Computed values

AlF adsorbed on Al-terminated Al3Ti(110)
functional: rev-vdW-DF2
closest Al(ads)–Ti(surf) contact: 2.54 Å
shortest Al_ads–Al_surf distance: 2.92 Å
internal Al-F bond length of the adsorbate: 1.67 Å

AlHF on the γ-TiAl(110) surface terminated by Al
functional: rev-vdW-DF2
closest Al(ads)–Ti(surf) contact: 2.66 Å
shortest Al_ads–Al_surf distance: 2.76 Å
closest F(ads)–Al(surf) contact: 1.87 Å
internal Al-F bond length of the adsorbate: 1.88 Å
internal Al-H bond length of the adsorbate: 1.59 Å